cubic uranium dodecaboride [Fm-3m, cubic] by r2SCAN meta-GGA -> ΔHf -0.3 eV atom⁻¹ [expt.: formation enthalpy -433.2 kJ/mol (298 K)]
orthorhombic LaCd2SiN [Cmcm, orthorhombic] by r2SCAN meta-GGA -> ΔHf -0.3 eV atom⁻¹